{"formula": "Sn", "sg": "Fm-3m", "xc": "LDA+SOC", "remark": "doubtful: the differences between the cells may be largely numerical noise or rounding", "bulk modulus [GPa]": 59, "experiment": "Sn (I41/amd): bulk modulus 52 GPa (commercial purity)"}
{"formula": "WS2 (tungsten disulfide)", "case": "2D slab, +0.75% in-plane biaxial strain", "xc": "PBEsol", "lowest optical phonon at the zone centre (negative if imaginary) [cm⁻¹]": 293.1}
{"formula": "Al2LuLaO6", "sg": "P4/mmm, No. 123", "case": "pressurized to 10 GPa", "xc": "r²SCAN", "volume [Å³ per atom]": 9.9}
{"formula": "TaNbO4", "sg": "P21/c", "xc": "r²SCAN", "density of states within about 0.4 eV of the Fermi level [states/eV per atom]": 0.402}
{"formula": "CoCd2MgO4", "sg": "Cm, No. 8", "case": "under uniaxial strain of -4.5% in the [001] direction", "xc": "r²SCAN", "volume [Å³ per atom]": 13.8}
{"formula": "SnHg2Zn2S5", "sg": "Imm2", "xc": "r²SCAN", "computed band gap [eV]": 0.87}
{"formula": "rhombohedral scandium fluoride", "sg": "R-3c, No. 167", "xc": "PBEsol", "density [g/cm³]": 2.605, "mean distance to the nearest neighbour [Å]": 2.013, "lattice constant a [Å]": 5.681, "lattice constant c [Å]": 13.95, "mean distance from the Sc site to its 6 nearest neighbours [Å]": 2.013, "experiment": "density 2.62 g/cm³"}
{"formula": "Tl6SiGeF14", "sg": "Cmmm", "case": "at 4.5 GPa", "xc": "PBEsol", "volume [Å³ per atom]": 15.1}